Computed values

compound & symmetry & system & functional & remark & result \\
\hline
baddeleyite-type hafnium(IV) oxide & - & vacancy–F complex (Vac$_\text{O}$–F$_\text{O}$), ground-state configuration in each charge state & DD-r2SCAN & the pair may not be bound; the supercell may bias an open shell's anisotropy; not checked against measurements & lowest principal value of the elastic dipole (positive if it expands the crystal) (charge +2, Fermi level at the valence band top) -7.0 eV; middle principal value of the elastic dipole (positive if it expands the crystal) (charge +2, Fermi level at the valence band top) 0.6 eV; highest principal value of the elastic dipole (positive if it expands the crystal) (charge +2, Fermi level at the valence band top) 2.6 eV \\
4H-carborundum & P6$_3$mc & Co on the Si site (Co$_\text{Si}$), ground-state configuration in each charge state & HSEsol & the spin is unsure; not checked against measurements & lowest principal value of the elastic dipole (positive if it expands the crystal) (charge -1, Fermi level at the valence band top) 2.7 eV; middle principal value of the elastic dipole (positive if it expands the crystal) (charge -1, Fermi level at the valence band top) 4.4 eV; highest principal value of the elastic dipole (positive if it expands the crystal) (charge -1, Fermi level at the valence band top) 8.1 eV \\
C-type scandium sesquioxide & - & Al on the Sc site (Al$_\text{Sc}$), ground-state configuration in each charge state & DD-r2SCAN & not checked against measurements & lowest principal value of the elastic dipole (positive if it expands the crystal) (charge 0) -10.7 eV; middle principal value of the elastic dipole (positive if it expands the crystal) (charge 0) -10.7 eV; highest principal value of the elastic dipole (positive if it expands the crystal) (charge 0) -8.9 eV \\
indium gallium zinc oxide (InGaZnO$_4$) & P2/m & Re on the Ga site (Re$_\text{Ga}$), cation-ordered cell, minimum-energy defect configuration for every charge state & hybrid DFT (HSE06) & the supercell may bias an open shell's anisotropy; not checked against measurements & lowest principal value of the elastic dipole (positive if it expands the crystal) (charge +2, Fermi level at the valence band top) 5.3 eV; middle principal value of the elastic dipole (positive if it expands the crystal) (charge +2, Fermi level at the valence band top) 8.6 eV; highest principal value of the elastic dipole (positive if it expands the crystal) (charge +2, Fermi level at the valence band top) 16.3 eV \\
alpha-gallium mononitride & - & Pd on the Ga site (Pd$_\text{Ga}$), ground-state configuration in each charge state & DFT (r2SCAN) & not checked against measurements & lowest principal value of the elastic dipole (positive if it expands the crystal) (charge 0) 6.6 eV; middle principal value of the elastic dipole (positive if it expands the crystal) (charge 0) 6.6 eV; highest principal value of the elastic dipole (positive if it expands the crystal) (charge 0) 7.0 eV \\
bixbyite diindium trioxide & Ia$\bar{3}$ & Rh on the In site (Rh$_\text{In}$), ground-state configuration in each charge state & DFT (r2SCAN) & not checked against measurements & lowest principal value of the elastic dipole (positive if it expands the crystal) (charge 0) -7.2 eV; middle principal value of the elastic dipole (positive if it expands the crystal) (charge 0) -6.3 eV; highest principal value of the elastic dipole (positive if it expands the crystal) (charge 0) -6.3 eV \\
baddeleyite (zirconium(IV) oxide) & - & Cl on the O site (Cl$_\text{O}$), ground-state configuration in each charge state & hybrid DFT (HSE06) & not checked against measurements & lowest principal value of the elastic dipole (positive if it expands the crystal) (charge -1, Fermi level at the valence band top) 1.5 eV; middle principal value of the elastic dipole (positive if it expands the crystal) (charge -1, Fermi level at the valence band top) 10.6 eV; highest principal value of the elastic dipole (positive if it expands the crystal) (charge -1, Fermi level at the valence band top) 21.7 eV \\
β-gallium sesquioxide & - & Os on the Ga site (Os$_\text{Ga}$), ground-state configuration in each charge state & DFT (r2SCAN) & the supercell may bias an open shell's anisotropy; not checked against measurements & lowest principal value of the elastic dipole (positive if it expands the crystal) (charge 0) 3.1 eV; middle principal value of the elastic dipole (positive if it expands the crystal) (charge 0) 5.6 eV; highest principal value of the elastic dipole (positive if it expands the crystal) (charge 0) 7.8 eV \\
elemental silicon-I & - & In–B complex (In$_\text{Si}$–B$_\text{Si}$), ground-state configuration in each charge state & DD-r2SCAN & the spin is unsure & lowest principal value of the elastic dipole (positive if it expands the crystal) (charge 0) -9.0 eV; middle principal value of the elastic dipole (positive if it expands the crystal) (charge 0) 1.2 eV; highest principal value of the elastic dipole (positive if it expands the crystal) (charge 0) 1.2 eV \\
wurtzite aluminium nitride & P6$_3$mc & Be on the Al site (Be$_\text{Al}$), ground-state configuration in each charge state & DFT (r2SCAN) & not checked against measurements & lowest principal value of the elastic dipole (positive if it expands the crystal) (charge 0) -3.4 eV; middle principal value of the elastic dipole (positive if it expands the crystal) (charge 0) -3.4 eV; highest principal value of the elastic dipole (positive if it expands the crystal) (charge 0) -1.4 eV \\
θ-Al2O3 & C2/m & Si on Al's site, in its lowest form at each charge & hybrid DFT (HSE06) & not checked against measurements & lowest principal value of the elastic dipole (positive if it expands the crystal) (charge -1, Fermi level at the valence band top) -3.6 eV; middle principal value of the elastic dipole (positive if it expands the crystal) (charge -1, Fermi level at the valence band top) 5.7 eV; highest principal value of the elastic dipole (positive if it expands the crystal) (charge -1, Fermi level at the valence band top) 12.2 eV \\
zincblende gallium monophosphide & - & Cu on the Ga site (Cu$_\text{Ga}$), ground-state configuration in each charge state & DFT (r2SCAN) & not checked against measurements & lowest principal value of the elastic dipole (positive if it expands the crystal) (charge -1, Fermi level at the valence band top) -6.5 eV; middle principal value of the elastic dipole (positive if it expands the crystal) (charge -1, Fermi level at the valence band top) -1.5 eV; highest principal value of the elastic dipole (positive if it expands the crystal) (charge -1, Fermi level at the valence band top) -1.5 eV \\
zircon-type hafnium(IV) silicate & - & vacancy–F complex (Vac$_\text{O}$–F$_\text{O}$), in the energetically most favorable arrangement on its migration route & DD-r2SCAN & a rival form or path lies close; not checked against measurements & lowest principal value of the elastic dipole (positive if it expands the crystal) (charge +1, Fermi level at the valence band top) -9.3 eV; middle principal value of the elastic dipole (positive if it expands the crystal) (charge +1, Fermi level at the valence band top) -3.8 eV; highest principal value of the elastic dipole (positive if it expands the crystal) (charge +1, Fermi level at the valence band top) -0.4 eV \\
C54-titanium disilicide & - & Cr on the Ti site (Cr$_\text{Ti}$) & DFT (r2SCAN) & not checked against measurements & lowest principal value of the elastic dipole (positive if it expands the crystal) -7.7 eV; middle principal value of the elastic dipole (positive if it expands the crystal) -7.1 eV; highest principal value of the elastic dipole (positive if it expands the crystal) -6.0 eV \\
θ-copper dialuminide & I4/mcm & P on the Cu site (P$_\text{Cu}$) & DFT-PBEsol & not checked against measurements & lowest principal value of the elastic dipole (positive if it expands the crystal) 0.7 eV; middle principal value of the elastic dipole (positive if it expands the crystal) 0.7 eV; highest principal value of the elastic dipole (positive if it expands the crystal) 6.0 eV \\
zincblende Si$_{0.5}$Ge$_{0.5}$ & F$\bar{4}$3m & Zr on the Si site (Zr$_\text{Si}$), alloy with ordered site occupancies, energetically preferred defect structure taken separately for each charge & DD-r2SCAN & not checked against measurements & lowest principal value of the elastic dipole (positive if it expands the crystal) (charge 0) -6.8 eV; middle principal value of the elastic dipole (positive if it expands the crystal) (charge 0) 10.0 eV; highest principal value of the elastic dipole (positive if it expands the crystal) (charge 0) 10.0 eV \\